DFT results

carbon (Fd-3m), substitutional Sn complexed with substitutional O, charge +1, spin 1/2, about Cs symmetry, nucleus: C with 4 C at 1.53 to 1.55 Å, 2.32 Å from the atom with the most spin, mean of 2 alike | DD-PBE0 on HSE06 geometries | isotropic ¹³C hyperfine coupling a: 38.1 MHz | axial ¹³C hyperfine coupling b (A∥ = a + 2b): 5.46 MHz | net spin on the atom (in its Voronoi cell): 0.043 electrons
3C-SiC (F-43m), B on Si's site next to C on Si's site, 3C polytype, charge 0, spin 1/2, about Cs symmetry, nucleus: C with 1 C at 1.57 Å and 2 Si at 1.91 Å, with the most spin | PBEsol on HSE06 geometries | isotropic ¹³C hyperfine coupling a: 69.9 MHz | axial ¹³C hyperfine coupling b (A∥ = a + 2b): 51.6 MHz | net spin on the atom (in its Voronoi cell): 0.562 electrons